Calculated properties

When monoclinic BeSiO3 [Cc] is calculated with HSE06, the calculated band-gap energy is 7.50 eV.